gas-phase dissociative ionization e⁻ + Si(tBu)F3 → Si(tBu)F2⁺ + F + 2 e⁻
functional: ωB97M-V//ωB97X-D3(BJ)
remark: not checked against measurements
Eth (thermochemical, 0 K): 14.20 eV

amorphous SiO2 with 4.1 F per nm², ligand transfer F* + Si(CH3)4 → CH3* + SiF(CH3)3, which hands CH3 to a top Si atom (originally bonded to 3 O and 1 F), 1.45 nm² cell
functional: HSE06-D3(BJ)//r2SCAN+rVV10
remark: not checked against measurements; one patch of a glass that a learned potential made
pre-reaction adsorption energy, negative for a bound state: -0.57 eV
E_rxn, isolated reactants to isolated products: -0.23 eV
reaction energy from the separated reactants to the adsorbed products, before desorption: -0.51 eV
desorption energy of the product molecule: 0.28 eV

few-layer WSe₂ (4 layers, stacking order AbA CaC AcA CbC), stacking listed bottom to top, anions in uppercase
functional: r2SCAN+rVV10
remark: not checked against measurements
E_VBM(Γ) − E_vac (top side): -5.125 eV
layer 1 contribution to the VBM (layers counted from the bottom): 12 %
layer 2 contribution to the VBM (layers counted from the bottom): 38 %
layer 3 contribution to the VBM (layers counted from the bottom): 38 %
layer 4 contribution to the VBM (layers counted from the bottom): 12 %
E_CBM at wave vector 0.53 × ΓK w.r.t. the vacuum above the top surface: -3.850 eV

low-density a-InGaZnO₄ model with ρ = 5.53 g·cm⁻³, O atom (bonded to 1 In, 1 Ga and 2 Zn at 1.88 to 2.26 Å), sample 4, generated by quenching, no defect introduced
functional: r2SCAN
remark: such values missed their lab check; a learned potential made the glass
NQCC C_Q for ¹⁷O: 3.19 MHz
quadrupolar asymmetry parameter ηQ: 0.16

Si(111) with one H on each top Si atom, etch step (*Si)GeBr3 + H(g) → *Si• + GeHBr3(g) (H• breaking the last Ge-Si back bond, from the Ge side), surface unit cell of 1.15 nm²
functional: r2SCAN+rVV10
zero-point energy contribution to the adsorption energy prior to reaction: 0.03 eV
ZPE correction to the reaction energy (separated reactants → separated products): 0.19 eV

gaseous Zr(NMe2)4⁻, doublet, anion of: tetrakis(dimethylamido)zirconium (TDMAZ)
functional: ωB97X-D3(BJ)
remark: the ion is at best metastable
energy of zero-point vibrations: 8.738 eV

MoSi2 in I4/mmm, Ga on Mo's site
functional: RPBE + defect scattering theory
remark: not checked against measurements; only the initial slope, as a whole at.% may add far less; may not be converged with the cell's size
Δρ0,avg/c in the dilute limit: 199 μΩ cm per at.%

hydrogen-terminated Si₀.₅Ge₀.₅ (100)-(2×1) with singly capped dimer atoms, modified by adding 4.9 × 10¹⁴ cm⁻² of HF, recoil ejection of F from the surface, outermost F atom with 1 F-Si bond to the surface, recoil along the outward surface normal, 1.22 nm² cell, 0 K
functional: r2SCAN
remark: not checked against measurements
energy to remove a neutral F atom to infinity without relaxation: 6.74 eV

amorphous oxide with a metal composition of In:Ga:Zn = 4:2:3, O atom (bonded to 3 In and 1 Zn at 2.06 to 2.20 Å), sample 1, generated by quenching, no defect introduced
functional: HSE06 on r2SCAN geometries
remark: such values missed their lab check; a learned potential made the glass
NQCC C_Q for ¹⁷O: 2.05 MHz

Sb substituting for one W atom at a depth of 2.2 Å in W(110)
functional: r2SCAN+rVV10 on rescaled rev-vdW-DF2 geometries
remark: the same calculation in rev-vdW-DF2 missed its lab check on pure metals
substitution energy E_sub with SbH₃ gas minus 3/2 H₂ as the Sb reservoir and solid W as the W reservoir: 0.97 eV
energy of segregation from the corresponding site 4.4 Å deep to this site (negative if favorable): 0.20 eV

Ta2N in P-31m, Cu migration by the vacancy mechanism, on Ta's site, paired with a vacancy of Ta
functional: r2SCAN
remark: not checked against measurements
vacancy–solute binding energy, positive for attraction: 0.11 eV

the gas-phase dissociation RhCp(SMe2)⁺ → Rh(SMe2) + Cp⁺
functional: ωB97M-V//ωB97X-D3(BJ)
remark: not checked against measurements
reaction energy for dissociation at 0 K: 5.61 eV

m-HfO₂, Ni at an interstitial site (Niᵢ), charge +1, spin 1/2, about Ci symmetry, nucleus: O with 4 Hf at 2.14 to 2.28 Å, 2.68 Å from the atom with the most spin, mean of 2 alike
functional: r2SCAN on HSE06 geometries
electric quadrupole interaction constant eQV_zz/h of O-17: -0.91 MHz
atomic spin population (Voronoi partitioning): -0.005 electrons

amorphous HfO₂/amorphous InGaZnO₄ heterostructure, Hf atom (bonded to 4 O at 1.95 to 2.01 Å and 1 F at 2.30 Å; bonded to the added F; 1.4 Å into the amorphous HfO2 from the interface) at an O vacancy with added F (charge +1; 0.8 Å into the amorphous InGaZnO4 from the interface) in a stack
functional: PBEsol ΔSCF on HSE06 geometries
remark: atoms' shifts narrowly missed their lab check; one small model of the interface; includes a wider rearrangement of the stack; atoms move off their sites; the frozen core made Hf's shifts 21% too large in test molecules
Hf 4f core-level shift (CLS) referenced to the same atom in the defect-free cell: 0.30 eV
initial-state contribution to the Hf 4f core-level shift relative to the same atom without the defect: 0.27 eV
Hf 4f ΔBE, final-state part (with defect minus without, same atom): 0.03 eV

wurtzite-phase GaN (0001) layer between two grounded N-terminated HfN (111) contacts, 8 cation layers thick, rock-salt HfN strained to match the film, abrupt interfaces, single domain
functional: HSE06 band edges on the r2SCAN+rVV10 line-up
remark: this method missed its lab check; an electrode reconstructed; sensitive to the k-mesh; a band edge is near the Fermi level in r2SCAN+rVV10, so carriers may spill into the film; in GaN, electron barriers came out too high and hole barriers too low
n-type SBH (polarization away from the interface): 0.40 eV
n-type Schottky barrier with polarisation pointing towards the interface: 0.78 eV
hole injection barrier at the electrode from which the polarization points away: 2.84 eV
hole injection barrier at the electrode to which the polarization points: 2.46 eV

SiH₂N(CH₃)₂(ads) on HfSi(210) (Si-term., b < c < a)
functional: RPBE//rev-vdW-DF2
remark: the same calculation in rev-vdW-DF2 missed its lab check
E_f (vs. CH₄(g), NH₃(g), SiH₄(g), H₂(g)): 1.45 eV

one Ti atom on free-standing pristine monolayer InSe
functional: HSE06+rVV10 on r2SCAN+rVV10 geometries
remark: the same calculation in r2SCAN+rVV10 missed its lab check; the highest hop lies on one face, not in the crossing
ETS − E_free atom for penetration through the sheet: -1.44 eV

isolated neutral Pd–Cd atom pair, lowest-energy spin-unrestricted solution found
functional: scalar-relativistic r2SCAN
number of unpaired electrons (nα − nβ) at r = 1.6 Å: 0.00
number of unpaired electrons (nα − nβ) at r = 1.8 Å: 0.00
number of unpaired electrons (nα − nβ) at r = 2 Å: 0.00
number of unpaired electrons (nα − nβ) at r = 2.2 Å: 0.00
number of unpaired electrons (nα − nβ) at r = 2.4 Å: 0.00

Σ27 (115)[1-10] symmetric tilt grain boundary in rock-salt TiC
functional: PBEsol
remark: not checked against measurements
GBE (grain boundary energy): 1.884 J/m2

RuAl in Pm-3m, free-standing 0.57 nm diameter [110] nanowire, 8 atoms per repeat, as Al4Ru4, 300 K, current along the wire
functional: PBEsol on rescaled r2SCAN geometries
remark: not checked against measurements; functionals differ widely on its moments; its moments gain little, and may vanish with more k-points; very sensitive to the Fermi level; another spin state competes
Sharvin conductance: 2.11 G₀
ballistic conductance per unit cross-sectional area: 0.654 ×10¹⁵ S/m²
ballistic G/A as a fraction of the bulk value: 0.477
σ/σ_bulk (same constant τ): 0.163
ratio of majority-spin to total ballistic conductance: 47 %

interstitial H in amorphous In-Ga-Zn oxide (In:Ga:Zn = 2:1:2), charge 0, with H bonded to Zn at 1.70 Å, and 2.32 Å from the nearest O
functional: r2SCAN
remark: a learned potential made the glass
Bader charge of the hydrogen atom: -0.09 e

HCl-mediated Al–Sb bond scission in the AlSb model cluster Al(OH)₂(H₂O)-SbH₂ in water, explicit solvation by 3 extra waters, 1 molar etchant in preassociated form, bond from metal to entering group formed first
functional: r2SCAN-D4/SMD//B3LYP-D4
remark: this method missed its lab check; includes the metal's uptake of water; the metal may hold too few waters
ΔG of the reactant complex vs. separated reactants (25 °C): -20.8 kJ/mol
Gibbs free energy of the first transition state (Al-Cl bond formation) relative to the separated reactants at 25 °C: -5.4 kJ/mol
Gibbs free energy of the first intermediate (bond intact, new non-water ligand on the metal) relative to the separated reactants at 25 °C: -25.1 kJ/mol
G_rel(TS2) at 25 °C (Al–Sb bond rupture, isolated reactants = 0): 6.4 kJ/mol
Gibbs energy of the second intermediate relative to the separated reactants (with the bond broken and a new group other than water on the metal, 25 °C): -14.0 kJ/mol
ΔG(TS3, H transfer) vs. separated reactants at 25 °C: -19.8 kJ/mol

amorphous oxide with a metal composition of In:Ga:Zn = 10:1:1, O atom (bonded to 3 In and 1 Zn; 3.58 Å from the defect) at interstitial H (charge +1; as a hydroxyl; nearest metals In at 2.5 Å, In at 2.6 Å, In at 2.7 Å, In at 2.9 Å and In at 3.1 Å)
functional: HSE06 on r2SCAN geometries
remark: such values missed their lab check; a learned potential made the glass; includes a lasting rearrangement of the glass
NQCC C_Q for ¹⁷O: -2.03 MHz

the reaction COOH* → CO2* + H* on Pt(111)
functional: r2SCAN+rVV10//rev-vdW-DF2
remark: the same calculation in rev-vdW-DF2 missed its lab check
ETS − EIS, with the adsorbed reactant as initial state: 0.90 eV

bixbyite In2O3 in Ia-3, interstitial F, charge 0, spin 1/2, about C1 symmetry, nucleus: In with 5 O at 2.11 to 2.21 Å and 1 F at 2.12 Å, 3.16 Å from the atom with the most spin
functional: PBEsol on HSE06 geometries
indium-115 quadrupole coupling constant eQV_zz/h: 221 MHz
atomic spin population (Voronoi partitioning): -0.001 electrons

ZrSiO4 in I41/amd, La on Si's site
functional: r2SCAN with HSE06 band edges + a polaron self-interaction correction
remark: a charge may not be stable; this method missed its lab check on levels
zero-phonon line for electron capture in charge state 0: 4.27 eV
structural relaxation energy after a defect of charge 0 captures an electron: 1.00 eV
mean phonon energy ħω for electron capture at q = 0: 66 meV
Huang–Rhys factor S (lower bound, electron capture, q = 0): 15.3
classical electron capture barrier for charge state 0: 2.65 eV
photoluminescence linewidth at 300 K for recombination of a conduction-band electron with the defect in charge state 0: 0.65 eV

bcc-Mo(110)/fcc-Ir(111) heterostructure, minimum-energy structure of 3 small models, bottom layer first, surface-cell ratio 14:15, strain ≤ 1.1%, close-packed rows misoriented by 11°, random exchange of about 50 at.% between the two interface planes
functional: r2SCAN
remark: the mixing is imposed, and needn't be stable
lower molybdenum net Bader charge per unit area: 13.0 e/nm²
net Bader charge of the upper Ir normalised to interface area: -13.0 e/nm²

CH₃C(O)CC(CH₃)O* → CH₃C(C)O* + CH₃CO* on Ir(111)
functional: harmonic transition-state theory on r2SCAN+rVV10//rev-vdW-DF2
remark: the same calculation in rev-vdW-DF2 missed its lab check on barriers
log₁₀ of the forward rate constant kf (s⁻¹) at 200 °C: 4.9
log₁₀ of the forward rate constant kf (s⁻¹) at 300 °C: 6.2
log₁₀ of the forward rate constant kf (s⁻¹) at 400 °C: 7.1
log₁₀(k_−1/s⁻¹), reverse step, per site with θ = 1 for each reacting adsorbate, T = 300 °C: 2.5

amorphous GeS2, reaction S-S + HF → S-F + H-S of one molecule with one S-S bond, at one 2.05 Å bond picked as typical, with the attacked S bonded to 1 S and 1 Ge, and the leaving S to 2 S at an angle of 107° to the bond
functional: r2SCAN+rVV10
remark: this method missed its lab check on reaction energies; a learned potential made the glass
reaction energy ΔE referenced to the isolated molecule and the bare glass, negative if favorable: 1.30 eV

amorphous SiOCN with 11 at.% H (Si₄₀O₄₀N₁₈C₁₀H₁₄ model), reaction Si-C + H2 → Si-H + H-C of one molecule with one Si-C bond, at one 1.93 Å bond picked as typical, with the attacked Si bonded to 1 O, 1 N and 2 C, and the leaving C to 4 Si at angles of 102°, 107° and 113° to the bond, with the molecule beside it, before it reacts
functional: r2SCAN+rVV10
remark: the glass is a bond-switching model
Bader effective charge of the Si being attacked: 2.90 e
QTAIM charge of the leaving C atom: -2.74 e
net Bader charge on the reacting molecule's attacking H: -0.10 e
net Bader charge on the transferring H: 0.03 e

isolated neutral Ar–Y atom pair, lowest state found, impact parameter b = 0, vs. Ecm
functional: scalar-relativistic r2SCAN
remark: not checked against measurements
distance of closest approach r0 at E = 1000 eV: 0.546 Å
distance of closest approach r0 at E = 3000 eV: 0.3733 Å

wet-etch step in which aqueous NH₂O⁻ breaks the Si-O bond of the SiO₂ cluster model Si(OH)F₂-OSiH₃, microsolvated by 3 extra waters, 1 mol/L etchant, associative route
functional: r2SCAN-D4/SMD//B3LYP-D4
remark: this method missed its lab check; the change with temperature is unreliable
log₁₀(k_TST/s⁻¹) per bond (80 °C, [etchant] = 1 M): 3.0